DFT results

| crystal | symmetry | case | functional | result |
|---|---|---|---|---|
| WVS₂Se₂ | P6̄m2 | +2% [11̄00] uniaxial strain, lateral dimensions fixed | DFT (LDA) | DOS near EF (about ±0.2 eV) 0.572 states/eV per atom; max. atomic spin moment ms 0.001 μB |
| V₆CN₂ | P312 | lattice fixed to that of Ta₆CN₂ | vdW-DF-cx | DOS near EF (about ±0.2 eV) 0.758 states/eV per atom |